## ordered Ge$_{0.5}$Si$_{0.5}$ (P2$_{1}$)
r2SCAN results
bulk modulus B$_{0}$: 84 GPa

## claudetite (arsenious oxide), temperature: 300
Boltzmann equation in r2SCAN+rVV10 results
mean κ$_{lat}$ at T = 300 K obtained by solving the phonon Boltzmann equation with r2SCAN force constants: 2.13 W/mK
minimum principal component of κ$_{ph}$(300 K) from the BTE at the r²SCAN level: 1.14 W/mK
r2SCAN+rVV10 anisotropy ratio (max/min) of the lattice thermal conductivity at 300 K: 3.1
average frequency-normalised phonon broadening at 300 K from r2SCAN including dispersion interactions: 2.8 %
coherence fraction κ$_{C}$/(κ$_{P}$ + κ$_{C}$) at 300 K from r2SCAN BTE calculations: 9.00 %

## TiPd$_{5}$Hg$_{2}$ (P4/mmm)
PBEsol results
modulus of rigidity (G): 62 GPa
modulus of elasticity: 166 GPa

## Pb$_{2}$GeO$_{6}$ (P4$_{2}$/mnm)
HSE06 results
calculated bandgap: 0.66 eV

## Cu2CdSiTeSe3 (Cm)
r2SCAN results
c-axis lattice thermal conductivity at 300 K from the Boltzmann transport equation with r2SCAN: 2.96 W/mK

## ordered Mg$_{0.8}$Cd$_{0.2}$S (P3m1)
HSE06 results
calculated bandgap: 3.22 eV

## ordered Be$_{2}$Ge$_{0.5}$Si$_{0.5}$ (Cmmm), gap: HSE06, wavelength: 365, period: 100, width: 30, height: 150
r2SCAN, with independent particles results
optical constant n of the film at a wavelength of 365 nm: 3.88
thin-film extinction coefficient (k) at λ = 365 nm: 4.02

## Ba3TeO6 (I4/m)
an optimally tuned hybrid (PBE-based) results
tuned amount of Fock exchange in the short range: 24.8 %
mean-square spread of the Wannier orbital chosen for optimal tuning: 1.67 Å²

## Na$_{2}$ZnPbSn$_{4}$ (P1)
r2SCAN results
bulk modulus B$_{0}$: 37 GPa

## Cs$_{2}$HgSnSe$_{2}$S$_{2}$ (C2/c), temperature: 300
Boltzmann equation in r2SCAN results
mean relative phonon linewidth at 300 K (r2SCAN): 12.3 %

## oxygen difluoride (OF$_{2}$) (Aea2)
HSE06+D3 results
mean atomic volume: 17.8 Å^3/atom

## ordered Mg$_{0.5}$Hg$_{0.25}$Cd$_{0.25}$S (P$\bar{4}$2m)
r2SCAN results
net spin moment: 0.00 μB/atom